Computed values

C in Fd-3m, #227, vanadium on a lattice site, net charge +1 e | r²SCAN (remark: such values missed their lab check; one k-point can split like atoms by about 0.3 eV) | initial-state C 1s core-level binding-energy shift relative to the perfect crystal, averaged over 3 atoms 1.8 Å from the defect center: 0.15 eV | C 1s binding energy shift relative to defect-free bulk in the initial-state approximation (single atom 2.1 Å from the defect centre): -0.25 eV | initial-state C 1s core-level binding-energy shift relative to the perfect crystal, averaged over 3 atoms 2.2 Å from the defect center: 1.58 eV | initial-state C 1s core-level binding-energy shift relative to the perfect crystal, averaged over 3 atoms 2.5 Å from the defect center: 1.42 eV | initial-state C 1s core-level binding-energy shift relative to the perfect crystal, averaged over 5 atoms 2.7 Å from the defect center: 0.86 eV | initial-state C 1s core-level binding-energy shift relative to the perfect crystal, averaged over 2 atoms 3.6 Å from the defect center: 1.01 eV
4H-CSi, Sc-B pair (ScSi–BSi), 4H structure, charge state 0, at the silicon site coordinated by 4 carbon atoms at 1.88 to 1.89 Å | r²SCAN (remark: such values missed their lab check) | C 1s binding energy shift relative to defect-free bulk in the initial-state approximation (single atom 1.4 Å from the defect centre): 1.75 eV | C 1s binding energy shift relative to defect-free bulk in the initial-state approximation (single atom 2.2 Å from the defect centre): 0.09 eV | C 1s binding energy shift relative to defect-free bulk in the initial-state approximation (single atom 2.3 Å from the defect centre): -0.01 eV | initial-state C 1s core-level binding-energy shift relative to the perfect crystal, averaged over 2 atoms 2.6 Å from the defect center: -0.82 eV | Si 2p binding energy shift relative to defect-free bulk in the initial-state approximation (single atom 2.6 Å from the defect centre): -0.20 eV | initial-state Si 2p BE shift vs. pristine bulk (one atom at 2.7 Å from the defect center, lower-valued of 2 distinct environments there): -0.23 eV